First-principles data

When the (1 1 0) facet of LaSO (Cmce) (d_slab = 10.7 Å) is calculated with r²SCAN+D3(BJ), the E_vac − E_VBM is 3.80 eV.
We ran HSE06@PBE on the (1 0 0) facet of Zn₂MgS₂Se (I-4m2) (d_slab = 4.0 Å) and found that its E_vac − E_VBM is 6.69 eV.
We ran hybrid DFT (HSE06) on the (0 0 1) facet of galena (PbS) (Fm-3m) (d_slab = 11.8 Å) and found that its E_vac − E_VBM is 4.73 eV. Experiment gives PbS (Fm-3m) an ionisation energy of 5 eV (photoemission threshold).
When the (11-20) facet of ordered Ga₀.₅Al₀.₅N (P3m1) (d_slab = 9.4 Å) is calculated with HSE06@PBE, the E_vac − E_VBM is 6.72 eV.
We ran WC on the (11-20) facet of ordered AlAs₀.₅Sb₀.₅ (R3m) (d_slab = 10.5 Å) and found that its E_vac − E_VBM is 4.89 eV.
When the (0 0 1) facet of Ge₂Si (C2/c) (d_slab = 6.5 Å, hydrogen termination) is calculated with DFT (r2SCAN), the E_vac − E_VBM is 4.83 eV.
We ran PBE+SOC on the (110) surface of KI (Pm-3m) (9.2 Å film) and found that its E_vac − E_VBM is 4.52 eV. In the lab, KI (Fm-3m) shows an ionisation energy of 7.19 eV (photoelectric threshold).
We ran PBE+D3(BJ) on a sheet of skippenite (Bi2Se2Te) (R-3m) (2 layers) and found that its E_vac − E_VBM is 5.49 eV.
We ran HSE06@PBE on the (1 0 0) facet of K2NiF4-type ZrBa₂S₄ (d_slab = 7.4 Å) and found that its E_vac − E_VBM is 4.91 eV.
When a 2D sheet of tin oxide (SnO) (Pmn2₁) (1-layer-thick film) is calculated with PBE0@PBE, the E_vac − E_VBM is 6.40 eV. As measured, SnO (P4/nmm) has an ionisation energy of 4.65 eV (film, p-type, measured in air, photoelectron spectroscopy in air).
When the (11-20) facet of ordered CdS₀.₈Se₀.₂ (R3m) (d_slab = 6.2 Å) is calculated with DFT-PBEsol, the E_vac − E_VBM is 5.82 eV.
When the (11-20) facet of ordered Mg₀.₅Cd₀.₅S (P3m1) (d_slab = 8.2 Å) is calculated with DFT-PBE, the E_vac − E_VBM is 6.34 eV.
When the (0 1 0) facet of ordered Sn₀.₅Ge₀.₅Te (Cm) (d_slab = 8.6 Å) is calculated with HSE06@PBE, the E_vac − E_VBM is 4.92 eV.
We ran PBE+D3(BJ) on the (1 0 1) facet of defect stannite Ga₂ZnS₄ (d_slab = 9.3 Å) and found that its E_vac − E_VBM is 6.08 eV.
We ran WC on the (001) surface of Sc2AlN3 (Immm) (18.3 Å film) and found that its E_vac − E_VBM is 3.32 eV.
When the (110) surface of GeSiO4 (C2221) (5.0 Å film) is calculated with vdW-DF-cx, the E_vac − E_VBM is 8.44 eV.
We ran PBE+D3 on the (0001) facet of beta-Ge₃N₄ (d_slab = 7.7 Å) and found that its E_vac − E_VBM is 5.94 eV.
When a (001) slab of potassium chloride (KCl) (with a thickness of about 12 Å) is calculated with DFT-PBEsol, the E_vac − E_VBM is 6.25 eV.
We ran PBE0@PBE on a (010) slab of calcium fluoride (CaF₂) (with a thickness of about 8 Å) and found that its E_vac − E_VBM is 10.18 eV.
When the (11-20) facet of ordered Cd₀.₅Zn₀.₅Se (P3m1) (d_slab = 6.2 Å) is calculated with DFT (LDA), the E_vac − E_VBM is 5.92 eV.
When the (11-20) facet of CuPt-ordered In₀.₅Ga₀.₅As (R3m) (d_slab = 6.3 Å) is calculated with HSEsol, the E_vac − E_VBM is 5.40 eV.
We ran DFT (r2SCAN) on the (010) surface of SnPbSTe (Cm) (6.6 Å film) and found that its E_vac − E_VBM is 4.55 eV.
We ran DFT-PBE on the (1 0 0) facet of Al₆P₃As₂Sb (C2) (d_slab = 18.0 Å) and found that its E_vac − E_VBM is 5.25 eV.
We ran hybrid DFT (HSE06) on a 2D sheet of Hf₂PSeSCl (remark: doubtful) and found that its E_vac − E_VBM is 5.68 eV.
We ran DFT (LDA) on the (11-20) surface of Sc3AlN4 (R-3m) (7.8 Å film) and found that its E_vac − E_VBM is 3.69 eV.
We ran DFT-PBE on the (11-20) facet of ordered Cs₀.₅Na₀.₅F (R-3m) (d_slab = 9.5 Å) and found that its E_vac − E_VBM is 5.41 eV.
When the (1 1 0) facet of ZB GaAs (d_slab = 16.0 Å) is calculated with MS2, the E_vac − E_VBM is 5.10 eV. Measurements on the (110) surface of GaAs (F-43m) find an ionisation energy of 5.49 eV ((110) face, photothreshold).
We ran WC on the (010) surface of TiGeO4 (Cmmm) (13.0 Å film) and found that its E_vac − E_VBM is 7.75 eV.
We ran DFT-PBE on the (0001) facet of ilmenite-type TiZnO₃ (d_slab = 9.4 Å) and found that its E_vac − E_VBM is 6.36 eV.
We ran DFT-PBE on the (0 1 0) facet of HfSiO₄ (Cmmm) (d_slab = 6.5 Å) and found that its E_vac − E_VBM is 7.52 eV.
When a 2D sheet of BiSbTe₃ is calculated with PBEsol+D3, the E_vac − E_VBM is 5.16 eV.
When a 2D sheet of BiSb₃Se₃Te₃ (Pm) (layer count 3) is calculated with revPBE+D3(BJ) (remark: doubtful), the E_vac − E_VBM is 4.29 eV.